{"formula": "Cs7I3Sn4", "sg": "P-43m", "xc": "r2SCAN+rVV10", "ΔHf [eV/atom]": -0.88}
{"formula": "Mn2FeCoSb4", "sg": "P2/m", "xc": "DFT (PBE)", "maximum local moment m_max [μB]": 3.20, "magnetic polarization J [T]": 0.58, "absolute spin polarisation at the Fermi level [%]": 43, "energy change from FM to the most stable non-FM ordering [meV per magnetic atom]": 42}
{"formula": "Ga3Hf", "sg": "Pm-3m", "xc": "DFT (PBE)", "total magnetic moment per atom [Bohr magnetons per atom]": 0.00}
{"formula": "Lu2Zr2N", "sg": "P-3m1", "xc": "r2SCAN meta-GGA", "volume per atom [Å³/atom]": 21.0}
{"formula": "Co6Ga2Se7S2", "sg": "F222", "xc": "r2SCAN meta-GGA", "density [g cm⁻³]": 5.07, "E_hull (compound itself excluded from the hull) [meV atom⁻¹]": 23, "cohesive energy [eV/atom]": 3.85}
{"formula": "UTiO5", "sg": "C2/c", "xc": "r2SCAN meta-GGA", "total magnetic moment per atom [Bohr magnetons per atom]": 0.00}
{"formula": "FMnNaO", "sg": "P3m1", "case": "element: Mn", "xc": "PBEsol+U+V", "average Hubbard interaction ⟨U⟩ by the linear-response (LR) method [eV]": 6.07, "average metal–ligand intersite Hubbard V from linear response [eV]": 0.91, "fraction of d character at the top of the valence band in PBEsol+U+V [%]": 32}
{"formula": "Bi2Cs2LaLi", "sg": "P4_2/nmc", "xc": "HSE06 hybrid DFT", "calculated band gap [eV]": 1.59}
{"formula": "CsLiWS4", "sg": "I-4", "xc": "r2SCAN+rVV10", "ΔHf [eV/atom]": -1.03}
{"formula": "MgGa4", "sg": "Immm", "xc": "DFT (PBE)", "ΔHf [eV/atom]": -0.04}
{"formula": "Ni2S4Ti", "sg": "C2/m", "xc": "r2SCAN meta-GGA", "ΔHf [eV/atom]": -0.89}
{"formula": "Li2AgP", "sg": "P63/mmc", "xc": "r2SCAN meta-GGA", "total magnetic moment per atom [Bohr magnetons per atom]": 0.00}
{"formula": "Li10Zn2O7", "sg": "I-4m2", "xc": "r2SCAN meta-GGA", "total magnetic moment per atom [Bohr magnetons per atom]": 0.00}
{"formula": "B4O12Ti3Y", "sg": "R32", "xc": "r2SCAN meta-GGA", "maximum local moment m_max [μB]": 0.71, "magnetic polarization J [T]": 0.00}
{"formula": "F2LiLuO", "sg": "P2_1/c", "xc": "HSE06 with spin-orbit coupling", "calculated band gap [eV]": 6.52}
{"formula": "Rb2SrTa2O7", "sg": "I4/mmm", "xc": "r2SCAN meta-GGA", "K0 [GPa]": 97}
{"formula": "V3GeN", "sg": "Cmcm", "xc": "r2SCAN meta-GGA", "density [g cm⁻³]": 6.78, "cohesive energy [eV/atom]": 5.34, "DOS at the Fermi level [per eV per atom]": 0.73}
{"formula": "Hg13Li2Mn2O3", "sg": "P2/m", "xc": "r2SCAN meta-GGA", "maximum local moment m_max [μB]": 3.97, "magnetic polarization J [T]": 0.00, "absolute spin polarisation at the Fermi level [%]": 0.0, "energy change from FM to the most stable non-FM ordering [meV per magnetic atom]": -48}
{"formula": "B6EuMnRe", "sg": "Imm2", "xc": "DFT (PBE)", "volume per atom [Å³/atom]": 9.7}
{"formula": "HfMn4Rh6Ti", "sg": "C2/m", "xc": "DFT (PBE)", "maximum local moment m_max [μB]": 3.72, "magnetic polarization J [T]": 1.18, "absolute spin polarisation at the Fermi level [%]": 10, "energy change from FM to the most stable non-FM ordering [meV per magnetic atom]": 5}
{"formula": "MgO6RuSr2", "sg": "I4/m", "xc": "DFT (PBE)", "total magnetic moment per atom [Bohr magnetons per atom]": 0.20}
{"formula": "AuLu4Na3O8", "sg": "R-3m", "xc": "DD-r2SCANH with spin-orbit coupling", "excess of the smallest direct bandgap over the fundamental bandgap at the DD-r2SCANH level [eV]": 0.00}
{"formula": "Ba3BiFe2O9", "sg": "Pnnm", "xc": "r2SCAN+U", "ΔHf [eV/atom]": -2.16}
{"formula": "K3O8Ta", "sg": "I-42m", "xc": "G0W0 with the Bethe-Salpeter equation (from r2SCAN)", "G0W0-BSE energy of the first direct exciton [eV]": 4.01, "calculated exciton binding energy included in the optical gap [eV]": 2.99}